SrH<sub>4</sub>O<sub>2</sub>Cl<sub>2</sub> (C2/m) by DFT-LDA => average electronic part of the relative permittivity 2.575, long-wavelength index of refraction (isotropic average) 1.605 [experimental value: SrH4O2Cl2 (C2/c): refractive index 1.594 (at 589 nm)]
BeSiSb2 (I-42d) by GGA-PBEsol (remark: doubtful) => average electronic part of the relative permittivity 13.88, long-wavelength index of refraction (isotropic average) 3.726
CdIn<sub>2</sub>SnO<sub>6</sub> (R-3) by GGA-PBEsol (remark: doubtful) => average electronic part of the relative permittivity 4.965, κ<sub>l</sub>,avg (300 K) 6.311 W/mK, phonon thermal conductivity perpendicular to the c-axis at room temperature 6.857 W/mK, c-axis component of the lattice thermal conductivity tensor at room temperature 5.220 W/mK, isotopically pure lattice thermal conductivity κ<sub>pure</sub> at room temperature, averaged over x, y and z 6.342 W/mK, long-wavelength index of refraction (isotropic average) 2.228
Na<sub>2</sub>TeBr<sub>3</sub>Cl<sub>3</sub> (Cm) by r²SCAN => average electronic part of the relative permittivity 3.485, long-wavelength index of refraction (isotropic average) 1.867